First-principles data

At the r2SCAN level, LiMnOs3 (space group P-3m1) shows a mass per unit volume of 14.44 g/cm^3.
At the r2SCAN level, LuOsPd (space group P1) shows a mass per unit volume of 14.68 g/cm^3, an E_compound − E_competing phases of 101 meV atom⁻¹, a cohesive energy (E_coh) of 6.10 eV per atom and a DOS at EF of 0.65 per eV per atom.
According to r2SCAN, CsTiF3 (space group Cmcm) has a mass per unit volume of 4.27 g/cm^3 and a cohesive energy (E_coh) of 4.70 eV per atom.
At the r2SCAN level, SrCoMoN3 (space group C2/m) shows a mass per unit volume of 5.33 g/cm^3 and a cohesive energy (E_coh) of 4.92 eV per atom.
According to r2SCAN, Hf5C4O (space group C2/m) has a mass per unit volume of 12.83 g/cm^3, an E_compound − E_competing phases of 15 meV atom⁻¹, a cohesive energy (E_coh) of 7.98 eV per atom and a DOS at EF of 0.22 per eV per atom.
According to r²SCAN+U, La2NiInO6 (space group Pmn2_1) has a mass per unit volume of 7.11 g/cm^3, an E_compound − E_competing phases of 31 meV atom⁻¹ and a DOS at EF of 0.11 per eV per atom.
According to r²SCAN+rVV10, Re2RuP3 (space group Pnma) has a mass per unit volume of 11.60 g/cm^3, a cohesive energy (E_coh) of 5.99 eV per atom and a DOS at EF of 0.469 per eV per atom.
According to r²SCAN+U+rVV10, Pb2MnO3 (space group Pmmn) has a mass per unit volume of 8.04 g/cm^3 and an E_compound − E_competing phases of 112 meV atom⁻¹.
According to r2SCAN, ordered Sn0.125Ge0.875P2 (space group Pm) has a mass per unit volume of 3.38 g/cm^3 and a cohesive energy (E_coh) of 3.53 eV per atom.
According to r²SCAN+rVV10, Cu3ScO3 (space group C2221) has a mass per unit volume of 5.54 g/cm^3, an E_compound − E_competing phases of 76 meV atom⁻¹ and a cohesive energy (E_coh) of 5.26 eV per atom.
At the r²SCAN+rVV10 level, NiHfS3 (space group P3m1) shows a mass per unit volume of 5.90 g/cm^3, an E_compound − E_competing phases of 30 meV atom⁻¹, a cohesive energy (E_coh) of 5.42 eV per atom and a DOS at EF of 0.07 per eV per atom.
At the r²SCAN+U level, BaCr2RuO6 (space group Cmcm) shows a mass per unit volume of 5.14 g/cm^3 and an E_compound − E_competing phases of 37 meV atom⁻¹.
At the r²SCAN+U level, Tl2NiGeO5 (space group P-1) shows a mass per unit volume of 7.50 g/cm^3 and an E_compound − E_competing phases of 105 meV atom⁻¹.
According to r²SCAN+rVV10, NiHfTe4 (space group P6_3/mmc) has a mass per unit volume of 7.59 g/cm^3, an E_compound − E_competing phases of 93 meV atom⁻¹, a cohesive energy (E_coh) of 4.12 eV per atom and a DOS at EF of 0.50 per eV per atom.
According to r2SCAN, BaIn2ZrSe6 (space group P2_1/c) has a mass per unit volume of 5.45 g/cm^3, an E_compound − E_competing phases of 53 meV atom⁻¹ and a cohesive energy (E_coh) of 4.08 eV per atom.
At the r²SCAN+rVV10 level, Th2IrH3O2 (space group I4mm) shows a mass per unit volume of 11.63 g/cm^3, an E_compound − E_competing phases of 81 meV atom⁻¹, a cohesive energy (E_coh) of 6.02 eV per atom and a DOS at EF of 0.10 per eV per atom.
According to r2SCAN, ZnGeC (space group R-3m) has a mass per unit volume of 5.50 g/cm^3, an E_compound − E_competing phases of 489 meV atom⁻¹, a cohesive energy (E_coh) of 3.83 eV per atom and a DOS at EF of 0.15 per eV per atom.
According to r2SCAN, TiGeRuO6 (space group Pmn2_1) has a mass per unit volume of 5.77 g/cm^3, an E_compound − E_competing phases of 52 meV atom⁻¹ and a cohesive energy (E_coh) of 5.61 eV per atom.
According to r²SCAN+U+rVV10, delafossite copper(I) gallium oxide (space group R-3m) has a mass per unit volume of 6.34 g/cm^3 and an E_compound − E_competing phases of -33 meV atom⁻¹. Experiment gives CuGaO2 (R-3m) a density of 6.034 g/cm³ (X-ray).
According to r2SCAN, Li4CoFeS4 (space group Pm) has a mass per unit volume of 2.58 g/cm^3, an E_compound − E_competing phases of 47 meV atom⁻¹ and a cohesive energy (E_coh) of 3.83 eV per atom.
At the r²SCAN+rVV10 level, Y2PtSe4 (space group P-1) shows a mass per unit volume of 6.75 g/cm^3, an E_compound − E_competing phases of 122 meV atom⁻¹ and a cohesive energy (E_coh) of 5.21 eV per atom.
At the r²SCAN+rVV10 level, MnNbS2 (space group R3m) shows a mass per unit volume of 5.57 g/cm^3, an E_compound − E_competing phases of 173 meV atom⁻¹, a cohesive energy (E_coh) of 5.08 eV per atom and a DOS at EF of 0.42 per eV per atom.
At the r2SCAN level, TaGaC (space group P3m1) shows a mass per unit volume of 10.90 g/cm^3, an E_compound − E_competing phases of 55 meV atom⁻¹, a cohesive energy (E_coh) of 6.54 eV per atom and a DOS at EF of 0.31 per eV per atom.
At the r2SCAN level, Ba3CS (space group C2/m) shows a mass per unit volume of 3.73 g/cm^3, an E_compound − E_competing phases of 18 meV atom⁻¹, a cohesive energy (E_coh) of 4.33 eV per atom and a DOS at EF of 0.33 per eV per atom.
At the r2SCAN level, Sc3ZrO6 (space group P21/m) shows a mass per unit volume of 4.83 g/cm^3, an E_compound − E_competing phases of 70 meV atom⁻¹, a cohesive energy (E_coh) of 7.16 eV per atom and a DOS at EF of 0.06 per eV per atom.
At the r²SCAN+rVV10 level, YMoSe3 (space group C2/m) shows a mass per unit volume of 6.46 g/cm^3, an E_compound − E_competing phases of 79 meV atom⁻¹ and a cohesive energy (E_coh) of 5.05 eV per atom.
At the r2SCAN level, Tl2InTaS5 (space group I4/mmm) shows a mass per unit volume of 5.42 g/cm^3, an E_compound − E_competing phases of 141 meV atom⁻¹ and a cohesive energy (E_coh) of 3.96 eV per atom.
According to r²SCAN+U+rVV10, CuFeO(OH)2F (space group P2_1/m) has a mass per unit volume of 4.19 g/cm^3 and an E_compound − E_competing phases of 61 meV atom⁻¹.
According to r²SCAN+U, Ni7Fe22O40 (space group P2) has a mass per unit volume of 5.17 g/cm^3 and an E_compound − E_competing phases of 25 meV atom⁻¹.
At the revTPSS level, TaReB (space group Pmma) shows a mass per unit volume of 17.00 g/cm^3 and a DOS at EF of 0.37 per eV per atom.
According to r2SCAN, ScMn2Al (space group I4/mmm) has a mass per unit volume of 4.65 g/cm^3, an E_compound − E_competing phases of 88 meV atom⁻¹, a cohesive energy (E_coh) of 3.74 eV per atom and a DOS at EF of 0.70 per eV per atom.
According to r2SCAN, Zn3SnO5 (space group P63/mmc) (no spin) has a mass per unit volume of 6.00 g/cm^3, a cohesive energy (E_coh) of 3.98 eV per atom and a DOS at EF of 0.066 per eV per atom.